Task: estimate the LAK on r2SCAN geometries result for a Zn atom (bonded to 4 O; 2.41 Å from the defect) at interstitial H (charge +1; as a hydroxyl; nearest metals Zn at 2.4 Å, Zn at 2.4 Å, In at 2.7 Å, In at 2.7 Å and In at 2.7 Å) in low-density non-crystalline InGaZnO4 (mass density 5.24 g/cm³) (remark: such values missed their lab check; a learned potential made the glass).
Answer: quadrupole coupling C_Q of ⁶⁷Zn 19.2 MHz